{"compound": "TiNbMn", "space_group": "I4mm", "method": "DFT-r2SCAN", "C11 [GPa]": 342, "C12 [GPa]": 90.0, "C13 [GPa]": 116, "C33 [GPa]": 285, "C44 [GPa]": 63.8, "C66 [GPa]": 26.2}
{"compound": "RhPt3B2", "space_group": "Pm", "method": "DFT-r2SCAN", "C44 [GPa]": 32.1, "C55 [GPa]": 69.5, "C66 [GPa]": 89.8, "C15 [GPa]": -0.7, "C25 [GPa]": -5.5, "C35 [GPa]": 2.9}
{"compound": "C34H22N6O14Zn4", "space_group": "P-1", "method": "r²SCAN+rVV10", "C44 [GPa]": 24.0, "C55 [GPa]": 21.9, "C66 [GPa]": 20.5, "C14 [GPa]": -5.9, "C15 [GPa]": -8.5, "C16 [GPa]": -4.8}
{"compound": "Ag2ZnMnO4", "space_group": "P2/m", "method": "r²SCAN+U", "C11 [GPa]": 205, "C12 [GPa]": 75.5, "C13 [GPa]": 97.7, "C22 [GPa]": 237, "C23 [GPa]": 90.3, "C33 [GPa]": 413}